Simulation summary

According to binary-encounter-Bethe (BEB) theory on Hartree-Fock orbitals with an ωB97M-V threshold, gaseous AlMe2(SH) (name: dimethyl(sulfanyl)aluminium) (remark: this method missed its lab check) has a maximum total electron-impact ionization cross section of 12.9 Å².
According to binary-encounter-Bethe (BEB) theory on G0W0 levels//ωB97X-D3(BJ), gaseous TiCl2Br (name: bromodichlorotitanium) (remark: not checked against measurements) has a maximum total electron-impact ionization cross section of 14.3 Å² and an electron energy at which the ionization cross section peaks of 68 eV.